gaseous InH2(OH2), name: aquadihydridoindium by PBE0-D3(BJ)//ωB97X-D3(BJ) (remark: not checked against measurements) -> vertical IP 6.97 eV, adiabatic IP 5.80 eV, EA (vertical) 0.44 eV, EA_ad (anion is a loosely bound fragment complex) 1.53 eV, anion VDE (anion is a weakly bound complex of fragments) 2.18 eV
SiN(C(CH3)(NCH(CH3)2))(CH(CH3)2) adsorbed on Si-terminated NiSi2(111) by rev-vdW-DF2 (remark: this method missed its lab check) -> formation energy referenced to gas-phase CH4, NH3, SiH4 and H2 5.53 eV
amorphous In-Ga-Zn oxide (In:Ga:Zn = 1:3:2), O atom (bonded to 1 In, 1 Ga and 1 Zn; 3.66 Å from the defect) at interstitial H (charge -1; as H on metal; nearest metals Zn at 1.8 Å, In at 1.9 Å, Ga at 2.7 Å, In at 3.2 Å and Ga at 3.2 Å) by r2SCAN (remark: not checked against measurements; a learned potential made the glass; usually not the lowest form at this charge; without the cell's charged background, about 0.2 eV higher per unit of positive charge; with the core hole its sign may differ) -> initial-state oxygen 1s core-electron binding energy minus its mean value in the film without defects -0.35 eV, O 1s binding energy shift in the initial-state approximation, relative to the same atom without the defect 0.16 eV
breaking of the N–O bond of surface-bound NO, giving N* and O*, on Mo(110) predosed to 10.7 O per nm², 1.12 nm² cell by RPBE//rev-vdW-DF2 (remark: the layer has a lower arrangement that the search missed; the barrier may be too high, as the path starts above the reactants' lowest state; the layer rearranges into a higher form than its reference, and a lower one may exist; no saddle was found on the path; the clean surface's value is doubtful) -> ΔE_max of the proposed path (covered − clean surface, gas-phase reference) 1.23 eV
non-crystalline In–Ga–Zn oxide with [In]:[Ga]:[Zn] = 2:1:3, O vacancy holding one H (charge 0; as H on metal; the missing O was bonded to 2 In, 1 Ga and 1 Zn; nearest metals Zn at 2.1 Å, In at 2.2 Å, In at 2.2 Å, Ga at 2.2 Å and Zn at 3.4 Å) by LAK on r2SCAN geometries (remark: not checked against measurements; a learned potential made the glass; this form is never the stable one in HSE06) -> standard deviation σ of the entire In, Ga and H hyperfine pattern in ESR 140.8 mT, standard deviation of the full EPR spectrum due to In, Ga and H hyperfine splittings excluding the largest-contributing nucleus 40.7 mT, spin participation ratio (as a fraction of a cell of about 160 atoms) 0.058
gas-phase negative ion formation via e⁻ + CF3CN → CF3C⁻ + N, parent molecule: trifluoroacetonitrile by B2GP-PLYP-D3(BJ)//ωB97X-D3(BJ) (remark: not checked against measurements) -> 0 K thermochemical limit for the reaction 6.70 eV
gas-phase dissociative ionization e⁻ + AlMe → Al⁺ + CH3 + 2 e⁻ by B2GP-PLYP-D3(BJ)//ωB97X-D3(BJ) (remark: not checked against measurements) -> 0 K thermochemical limit for the reaction 8.85 eV
methylated amorphous SiO2 with 2.8 Si-CH3/nm² and 1.4 OH/nm² (model of SiOCH), reaction [C4H12NSi]* + Ru(PhEt)(Et-chd) → [C4H12NSi]Ru(PhEt)* + Et-chd (Ru(PhEt)(Et-chd) = (1-ethyl-1,4-cyclohexadiene)(ethylbenzene)ruthenium) at a full inhibitor layer of bis(dimethylamino)dimethylsilane (bound by SiMe2(NMe2)2 + H* → SiC4H12N* + C2H7N; 0.7 per nm²), 1.45 nm² cell, gas at 10 Pa by transition-state theory on r2SCAN+rVV10 (remark: not checked against measurements; from a constrained structure, not a true saddle; one patch of a glass that a learned potential made; other bonds change too; the slab may have a lower form; with estimated vibrations) -> log10 of the net turnover frequency in s⁻¹ at 150 °C, neglecting competing reactions -29.1, log10 of the net turnover frequency in s⁻¹ at 250 °C, neglecting competing reactions -24.0, log10 of the net turnover frequency in s⁻¹ at 350 °C, neglecting competing reactions -20.6
gas-phase reaction Si(CH3)3(N(CH3)2) + Si(OH)2(OSiH3)2 → Si(CH3)3(OSi(OH)(OSiH3)2) + HN(CH3)2, second reactant: a molecular model of a geminal silanol; surface modeled: silica by ωB97M-V//ωB97X-D3(BJ) -> Eckart tunnelling factor κ at 100 °C for the highest TS 1, Eckart tunnelling factor κ at 200 °C for the highest TS 1, Eckart tunnelling factor κ at 300 °C for the highest TS 1, Eckart tunnelling factor κ at 400 °C for the highest TS 1
clean Cu(111) surface, Hf(NO3)4 adsorbed on a full inhibitor layer of acetylacetone (enol) (bound by Hacac → C5H7O2* + ½ H2; 2.7 per nm²), less one molecule per cell,, 1.48 nm² cell by transition-state theory on optB88-vdW//r2SCAN+rVV10 (remark: not checked against measurements; with estimated vibrations) -> E_a(molecular desorption, 250 °C) in the Arrhenius rate law 1.78 eV, common logarithm of k_des in s⁻¹ for the molecularly adsorbed species leaving intact at 150 °C -3.4, common logarithm of k_des in s⁻¹ for the molecularly adsorbed species leaving intact at 250 °C 0.6, common logarithm of k_des in s⁻¹ for the molecularly adsorbed species leaving intact at 350 °C 3.4
low-density a-InGaZnO4 (ρ = 4.75 g/cm³), Zn atom (bonded to 4 O; 3.22 Å from the defect) at interstitial H (charge -1; as a hydroxyl; nearest metals Zn at 2.4 Å, In at 2.6 Å, In at 2.6 Å, In at 2.9 Å and Zn at 3.2 Å) by HSE06 on r2SCAN geometries (remark: such values missed their lab check; a learned potential made the glass; it may ionize in a larger cell; metals trap two of the electrons, and in HSE06 such forms are almost never as stable as charge +1; the sign means little, as η is near 1) -> C_Q (e²qQ/h) of ⁶⁷Zn -21.4 MHz
Si DB (back bonds: 2 Ge, 1 O) near the HfO2/SiO2/Si0.75Ge0.25(001) interface (Si0.75Ge0.25 pseudomorphic to Si), 0.4 Å into the Si0.75Ge0.25 from interface 4, the lower (001) face of Si0.75Ge0.25 against SiO2, total charge 0, reaction: among the atoms of Si-H + HCl, a step that breaks Si-H, O-H and Hf-Cl and forms Si-Cl and H-H by r2SCAN + transition-state theory with a kT/h prefactor (remark: one path at one site in one model; a more direct path may be much lower; the products have a lower arrangement; not checked against measurements) -> zero-point-corrected log10 of the reverse reaction rate in s⁻¹ at 125 °C 0.9, zero-point-corrected log10 of the reverse reaction rate in s⁻¹ at 400 °C 6.1
Ru/a-TaN/Ru junction with an approximately 5 Å film of melt-quenched TaN between hcp Ru(0001) slabs, the lowest in energy of 3 small samples, listed from the bottom up, close-packed rows parallel by r2SCAN (remark: this method missed its lab check; a learned potential made the glass) -> rigid-separation work at the weakest cleavage plane 4.33 J m-2, W_sep (relaxed) at the weakest rigid cut 1.66 J m-2, rigid-cut work of separation, lower Ru/TaN 5.22 J m-2, W_sep (rigid), TaN to upper Ru 4.93 J m-2
wz-AlN:B,Lu with 8.33% B and 8.33% Lu as percentages of all cation sites, stress-free, one quasi-random Al40B4Lu4N48 cell by r2SCAN (remark: the same calculation in r2SCAN+rVV10 missed its lab check) -> k_t^2 7.0 %
the gas-phase protolysis Ti(N(CH3)2)4 + HCOOH → Ti(N(CH3)2)3(HCOO) + HN(CH3)2 by ωB97X-D3(BJ) -> internuclear separation of the reacting Ti–N bond in the first reactant 1.90 Å, Ti–N Mayer bond order in the first reactant (reacting bond) 0.96, net charge on the Ti atom in reactant 1 by Hirshfeld partitioning 0.51 e, r(H-O) for the reacting bond of reactant 2 0.97 Å, H-O Mayer BO (reacting bond, reactant 2) 0.95
amorphous silicon oxycarbide with 9% C and no H (modelled as Si42C10O64), one CH4 molecule, at one cell's lowest site, centred 3.49 Å from the nearest atom of the undisturbed glass, closest contact H to O 2.76 Å by r2SCAN on r2SCAN+rVV10 geometries (remark: not checked against measurements; the glass is a bond-switching model) -> binding energy of the dissolved species in the host (free gas as zero, negative if bound) -0.10 eV
amorphous Si3N4 with 4.3 NH2 and 4.3 NH per nm², (cyclopentadienyl)tris(dimethylamido)hafnium adsorbed on a full inhibitor layer of 2,2,6,6-tetramethyl-3,5-heptanedione (enol) (bound by Hthd + NH2* → C11H19O2* + NH3; 1.7 per nm²), 1.16 nm² cell by transition-state theory on r2SCAN+rVV10 (remark: not checked against measurements; one patch of a glass that a learned potential made; the slab has a lower form; with estimated vibrations) -> common logarithm of k_des in s⁻¹ for the molecularly adsorbed species leaving intact at 150 °C 11.6
one In atom on a substrate-free InSe single layer with an isolated Se vacancy in the uppermost Se plane, where it lands from below by r2SCAN+rVV10 (remark: this method missed its lab check) -> out-of-plane position relative to the sheet centre plane -4.84 Å
ZnTe (F-43m), C on Zn's site, in the growth that favours it most, with chemical potentials relative to the elements of 0 eV for C and -1.07 eV for Zn by r2SCAN+rVV10 with HSE06 band edges (remark: not checked against measurements) -> formation energy E_f of the defect with charge +2 for a Fermi level at the top of the valence band 4.12 eV, formation energy E_f of the defect with charge +1 for a Fermi level at the top of the valence band 4.23 eV, formation energy E_f of the defect with charge 0 for a Fermi level at the top of the valence band 4.76 eV, formation energy E_f of the defect with charge -1 for a Fermi level at the top of the valence band 6.53 eV, formation energy E_f of the defect with charge -2 for a Fermi level at the top of the valence band 8.11 eV, formation energy ΔE_f with the Fermi level at the center of the bandgap 4.76 eV
bond scission of adsorbed CHOH that gives COH* and H* on cobalt (0001) by harmonic transition-state theory on r2SCAN+rVV10//rev-vdW-DF2 (remark: the same calculation in rev-vdW-DF2 missed its lab check on barriers; no saddle was found on the path) -> log10(k_1/s⁻¹), forward step, T = 200 °C 11.7, log10(k_1/s⁻¹), forward step, T = 300 °C 12.1, log10(k_1/s⁻¹), forward step, T = 400 °C 12.4, base-10 logarithm of the per-site reverse rate constant in s⁻¹ at 300 °C and unit coverages 5.8
m-hafnium oxide, Al_Hf-Al_Hf, charge -2, atom: Al with 5 O at 1.85 to 2.02 Å, part of the defect by HSE06 ΔSCF on r2SCAN geometries (remark: such values missed their lab check, which had only other elements) -> Al 2p core-level shift with respect to Al_Hf in the -1 charge state -0.25 eV
oxygen vacancy near the a-Al2O3/a-SiO2 interface, 0.5 Å into the amorphous SiO2 from interface 1, at a site bonded to 1 Al + 1 Si, Fermi level at the VBM of amorphous Al2O3, against O2 molecules by r2SCAN (remark: one site in one model; not checked against measurements) -> E^f (q = +2) 3.07 eV, E^f (q = +1) 4.70 eV, E^f (q = 0) 5.40 eV
reaction CpH* → (Cp)* + H* on Si-terminated ZrSi2(021) (axes c < a < b) by harmonic transition-state theory on optB88-vdW//rev-vdW-DF2 (remark: the same calculation in rev-vdW-DF2 missed its lab check on barriers) -> log10(k_1/s⁻¹), forward step, T = 200 °C 4.3, log10(k_1/s⁻¹), forward step, T = 300 °C 6.0, log10(k_1/s⁻¹), forward step, T = 400 °C 7.2, base-10 logarithm of the per-site reverse rate constant in s⁻¹ at 300 °C and unit coverages 3.7, log10 of the reactive sticking coefficient at 300 °C -0.2
gaseous WClBr2, name: dibromochlorotungsten by r2SCAN-D4//ωB97X-D3(BJ) (remark: the doublet is spin-contaminated, so the true gap may differ much) -> E_el(doublet) − E_el(quartet) 0.43 eV
unsupported 4-cation-layer ZrO2 (010) slab cleaved from the centrosymmetric orthorhombic Pbcn phase, indexed on a 5.0 × 5.6 × 5.2 Å cell, bare by PBEsol on r2SCAN+rVV10 geometries (remark: not checked against measurements; the Pbcn crystal isn't quite a minimum; it may have no barrier to the lower form; only metastable) -> surface energy (mean of both faces) 2.4 J m-2, energy with respect to the bulk monoclinic (P21/c) phase 1132.6 meV per cation, abs(E_vac(top face) − E_vac(bottom face)) 0.01 eV
WO3(001) (monoclinic phase, bare surface), etch step HCl(g) → Cl (on 1 W) + H (on 1 O) (HCl splitting its H-Cl bond, starting over W and O), 1.08 nm² cell by ωB97M-V//r2SCAN+rVV10 (remark: not checked against measurements) -> intrinsic activation energy (relative to the adsorbed reactant) 0.15 eV, TS energy relative to separated reactants -0.39 eV, activation barrier in the reverse direction 0.05 eV, overall barrier (largest rise from any state to a later one) 0.15 eV
adsorbate-free Si(100) with buckled Si-Si dimers in a p(2×2) arrangement, Cl atom (in Cl2Hf; bonded to Hf; one of 2 alike) of reacted HfCl4 (split into Cl2Hf (on Si) and 2 × Cl (on Si)), coverage 0.85 per nm² by PBEsol ΔSCF on r2SCAN+rVV10 geometries (remark: not checked against measurements; other products may be lower) -> Cl 2p3/2 core-electron binding energy shift (ΔCEBE) relative to Cl bound to Hf in an isolated HfCl4 molecule -2.05 eV
Pca2₁ ZrO2 with 3.12% Sr on cation sites, compensated by vacancies on 1.56% of O sites, (001) film at +2% biaxial strain, one quasi-random Zr31SrO63 cell, single domain, axis 1 the long one and 3 along the polarization as counted from fluorite by LDA (remark: not checked against measurements) -> elastic stiffness C11 300 GPa, elastic stiffness C22 350 GPa, elastic stiffness C33 327 GPa, elastic stiffness C23 109 GPa, elastic stiffness C13 96 GPa, elastic stiffness C12 102 GPa
gaseous CHI2⁻, singlet, anion of: diiodomethyl radical by ωB97X-D3(BJ) -> zero-point vibrational energy (ZPVE) 0.373 eV
H-covered 3C-SiC(001)-2×1, band of the Si-H stretch of SiH bonded to two C and Si (2 modes per cell) at the reacting site before the step CH3(g) + H* → CH4(g) (at a surface Si atom), 1.5 nm² cell by r2SCAN+rVV10 -> intensity-weighted centroid of the harmonic frequencies 2193 cm^-1, ν_anh (Morse estimate) 2115 cm^-1, ω_harm (D in place of H) 1577 cm^-1
initially bare Al(110), after adsorbing 8.9 I per nm², reaction 1/2 I2(g) → I(surface), 0.90 nm² cell by RPBE//r2SCAN+rVV10 (remark: r2SCAN+rVV10 missed its lab check; a rebuilt layer, which a real surface needn't reach) -> mean energy change of the reaction on going from zero to this coverage -1.01 eV, mean energy of reaction for raising the coverage from 6.7 per nm² to this value -0.92 eV
clean W(110) surface, reaction Mo(CO)6 → Mo(CO)5* + CO* at a full inhibitor layer of bis(dimethylamino)dimethylsilane (bound by SiMe2(NMe2)2 → SiC4H12N* + C2H6N*; 1.3 per nm²), 1.48 nm² cell, gas at 10 Pa by transition-state theory on r2SCAN+rVV10 (remark: not checked against measurements; from a constrained structure, not a true saddle; other bonds change too; the inhibitors move aside, over an unknown barrier; the rate leaves out the wait in a deeper state, so may be far too fast; the top may be a constrained point on the way into the layer; with estimated vibrations) -> log10 of the net turnover frequency in s⁻¹ at 150 °C, neglecting competing reactions 1.2, log10 of the net turnover frequency in s⁻¹ at 250 °C, neglecting competing reactions 0.5, log10 of the net turnover frequency in s⁻¹ at 350 °C, neglecting competing reactions 0.1